DFT results

Crystal & Space group & System & Theory & Remark & Result \\
\hline
BaLaMnNbO$_{6}$ & P1 & neutral O vacancy (site 1 of 6), supercell of 30 atoms & PBEsol+DMFT & not the ground state & maximum dynamically screened moment of a d shell in the paramagnetic state 4.804 μB; maximum instantaneous local moment of a d shell 4.825 μB \\
La$_{3}$Co$_{3}$Sb & P6$_{3}$/m & Ge substituting for Sb, 1-in-4 replacement & r²SCAN & - & mean dopant-site bond length (CN = 9) 3.395 Å; volumetric strain based on volume per atom -0.787 % \\
TiSn$_{4}$S$_{5}$Se$_{5}$ & - & neutral Se vacancy (site 4 of 5) in a sheet, supercell of 30 atoms & HISS & - & computed width of the largest electronic gap close to E$_{F}$ 1.251 eV; computed E$_{gap}$ (HOMO-LUMO) 1.251 eV \\
CaZn11 & I41/amd & - & HSE & - & ΔE$_{f}$ -0.17 eV per atom \\